Computed values

AlCl3 adsorbed on a full inhibitor layer of (dimethylamino)trimethylsilane (bound by SiMe3(NMe2) + H* → SiC3H9* + C2H7N; 2.8 per nm²), less one molecule per cell, on a-SiO$_{2}$ with an OH site density of 4.1 sites/nm² (surface cell area 1.45 nm²) was studied in r2SCAN+rVV10 (remark: one patch of a glass that a learned potential made; the slab has a lower form), where its shortest Al–O distance between the molecule and the surface (Al in the molecule, O in the surface) equals 1.88 Å, its z(Al, precursor) − z(top heavy atom, undisturbed layer) equals -0.4 Å and its net charge of the adsorbed molecule by Bader charge analysis equals 0.00 e.